- Ni3O4 (Fd-3m), (111) surface, ending in half a plane of Ni over Ni and 4 O: r2SCAN meta-GGA moment within spheres of topmost atoms (Ni) 1.35 μB
- 6H-SiC (P63mc), B on Si's site, site 2b at 1/3 2/3 0.17: HSE06 hybrid DFT (remark: further charges may be stable) zero phonon line (electron capture at charge 0) 2.54 eV, relaxation energy (electron capture at charge 0) 1.17 eV, mean phonon energy (electron capture at charge 0) 60 meV, lower bound on the Huang Rhys factor (electron capture at charge 0) 19.6, classical barrier to nonradiative capture (electron capture at charge 0) 0.40 eV, emission peak if radiative (electron capture at charge 0) 1.37 eV